DFT results

| Crystal | Space group | Method | Result |
|---|---|---|---|
| HfPdAs | I4/mmm | r²SCAN | mean atoms-in-molecules (AIM) charge on Hf 1.67 e; mean atoms-in-molecules (AIM) charge on Pd -0.40 e; mean atoms-in-molecules (AIM) charge on As -1.26 e |
| Bi14O20(SeO4) | P1 | r²SCAN | shortest Se–O bond length 1.65 Å; shortest Bi–O bond length 2.09 Å |
| ScHf2Ag | Pmma | r²SCAN | ħω_p (intraband, unscreened) 3.14 eV; lowest of the three principal unscreened plasma energies 2.54 eV; lowest plasmon energy ħω_pl 14.09 eV; opaque-surface solar absorptance α_sol 42 %; luminous transmittance T_lum for a 10 nm thin film 23 %; hyperbolic bandwidth 0.00 eV |
| CaMnAl4 | Pmma | r²SCAN | Ca 3d partial density of states at the Fermi level per eV per Ca atom 0.27; Mn 3d partial density of states at the Fermi level per eV per Mn atom 0.85; Al 3p partial density of states at the Fermi level per eV per Al atom 0.24 |
| AgGaCr2O8 | P-3 | r²SCAN | average volume per atom 13.4 A^3/atom |
| Cs2UBr5Cl | I4mm | r²SCAN+U | average volume per atom 38.6 A^3/atom |
| Rb2LiBrF6 | Pmmn | r²SCAN | ΔE(VB1–VB2) 0.00 eV |
| monoclinic libethenite (copper hydroxyphosphate) | - | r²SCAN | effective mass of electrons 11.00 m_0 |
| NpNiSi3 | I4mm | r²SCAN | intensity reflection coefficient at 450 nm 53 %; intensity reflection coefficient at 550 nm 53 %; intensity reflection coefficient at 633 nm 54 %; intensity reflection coefficient at 650 nm 53 % |
| MgAg6Zn | P4/mmm | r²SCAN | Drude plasma energy ħΩ_p 7.97 eV; r.m.s. Fermi speed 12.4 ×10⁵ m/s; ρ_0 × λ 9.96 ×10⁻¹⁶ Ω m²; min. plasma freq. 7.94 eV; highest plasma frequency ω_p in any direction 8.04 eV; ρλ along the most favorable axis 9.87 ×10⁻¹⁶ Ω m² |
| TiCoRuSn | F-43m | r²SCAN | ħω_p (intraband, unscreened) 2.90 eV; lowest plasmon energy ħω_pl 19.45 eV; opaque-surface solar absorptance α_sol 50 %; luminous transmittance T_lum for a 10 nm thin film 18 %; average interband ε₂ between 800 and 2500 nm 16 |
| Zr4Au3 | I4/mmm | r²SCAN | Zr 4d partial density of states at the Fermi level per eV per Zr atom 0.51; Au 5d partial density of states at the Fermi level per eV per Au atom 0.053 |
| PtP2O6F2 | P-3 | r²SCAN+rVV10 | effective mass of electrons 11.00 m_0 |
| Sc4CuIn3 | P4/mmm | r²SCAN | formation energy -0.48 eV/atom |
| KScCl4 | Pbcn | r²SCAN+rVV10 | average volume per atom 29.7 A^3/atom |
| Ba2RuNbO6 | Fm-3m | r²SCAN | ε′(633 nm) 12; ε″(633 nm) 2.2 |
| Ti11Co4Al9 | Cmmm | r²SCAN | net magnetization 0.00 μ_B/atom |
| Li4Y3AsS8 | R-3m | r²SCAN | average volume per atom 19.8 A^3/atom |
| CuMg30ZnO32 | P4/mmm | r²SCAN+U | formation energy -2.93 eV/atom |
| Hf2Ni2Pd | P4/mbm | r²SCAN | elastic modulus c11 243 GPa; elastic modulus c12 147 GPa; elastic modulus c13 136 GPa; elastic modulus c33 233 GPa; elastic modulus c44 72.7 GPa; elastic modulus c66 77.2 GPa |
| MgZr3Rh4 | R-3m | r²SCAN | occupation n_4d per Zr atom 2.9; DOS-weighted average of E − E_F over occupied Zr 4d states -3.22 eV; occupation n_4d per Rh atom 8.4; DOS-weighted average of E − E_F over occupied Rh 4d states -3.18 eV |
| Ti4MoGa3 | I4/mmm | r²SCAN | colour parameter L* 78; a* value 3; CIELAB b* 0.00; CIELAB chroma C* 3 |
| GdBi2O4I | P4/mmm | r²SCAN | net magnetization 0.00 μ_B/atom |
| Ba2CoN2 | C2/m | r²SCAN | conduction-band density-of-states effective mass 2.0 m_0; conduction band effective density of states N_c at room temperature 7.3e+19 cm^-3; energy distance to the next-lowest conduction band with the same spin orientation 0.33 eV; effective hole mass 2.1 m_0; hole density-of-states effective mass 3.3 m_0; hole effective density of states (Nv) at room temperature 1.5e+20 cm^-3 |